Computed values

r²SCAN predicts that Sn dissolved in trimolybdenum silicide (Pm-3n) (rich limits from the elemental reference phases or the onset of spontaneous vacancy formation, neglecting secondary compound phases) (remark: this method missed its lab check; this route is in doubt) has an equilibrium activation energy of diffusion by Mo vacancies, from its most stable site (Mo-rich) of 7.03 eV and an equilibrium activation energy of diffusion by Mo vacancies, from its most stable site (Si-rich) of 4.83 eV.
optB86b-vdW on r2SCAN geometries gives dissolved Ag in Mo3Al (Pm-3n) (rich limits set by the pure elements or spontaneous vacancies, ignoring other compounds) (remark: the same calculation in r2SCAN missed its lab check; this route is in doubt) an equilibrium activation energy of diffusion by Mo vacancies, from its most stable site (Mo-rich) of 6.35 eV and an equilibrium activation energy of diffusion by Mo vacancies, from its most stable site (Al-rich) of 5.12 eV.
RPBE on r2SCAN geometries predicts that Pt dissolved in molybdenum monocarbide (P-6m2) (rich limits from the elemental reference phases or the onset of spontaneous vacancy formation, neglecting secondary compound phases) (remark: the same calculation in r2SCAN missed its lab check) has an equilibrium activation energy of diffusion by Mo vacancies, from its most stable site (Mo-rich) of 8.11 eV and an equilibrium activation energy of diffusion by Mo vacancies, from its most stable site (C-rich) of 7.74 eV.
r²SCAN predicts that Zn dissolved in molybdenum hemicarbide (Pbcn) (rich limits from the elemental reference phases or the onset of spontaneous vacancy formation, neglecting secondary compound phases) (remark: this method missed its lab check) has an equilibrium activation energy of diffusion by Mo vacancies, from its most stable site (Mo-rich) of 5.03 eV and an equilibrium activation energy of diffusion by Mo vacancies, from its most stable site (C-rich) of 4.77 eV.
RPBE on r2SCAN geometries predicts that Ca dissolved in molybdenum mononitride (Pnma) (rich limits from the elemental reference phases or the onset of spontaneous vacancy formation, neglecting secondary compound phases) (remark: the same calculation in r2SCAN missed its lab check; the perfect host can distort, which makes this less sure; this route is in doubt) has an equilibrium activation energy of diffusion by Mo vacancies, from its most stable site (Mo-rich) of 2.95 eV and an equilibrium activation energy of diffusion by Mo vacancies, from its most stable site (N-rich) of 2.51 eV.
PBEsol on r2SCAN geometries predicts that Na dissolved in molybdenum monophosphide (P-6m2) (rich limits from the elemental reference phases or the onset of spontaneous vacancy formation, neglecting secondary compound phases) (remark: the same calculation in r2SCAN missed its lab check; this route is in doubt) has an equilibrium activation energy of diffusion by Mo vacancies, from its most stable site (Mo-rich) of 6.26 eV and an equilibrium activation energy of diffusion by Mo vacancies, from its most stable site (P-rich) of 4.74 eV.
r²SCAN gives V dissolved in moly disilicide (I4/mmm) (rich limits from the elemental reference phases or the onset of spontaneous vacancy formation, neglecting secondary compound phases) (remark: this method missed its lab check; may not be converged with the cell's size; this route is in doubt) an equilibrium activation energy of diffusion by Mo vacancies, from its most stable site (Mo-rich) of 10.31 eV and an equilibrium activation energy of diffusion by Mo vacancies, from its most stable site (Si-rich) of 8.90 eV.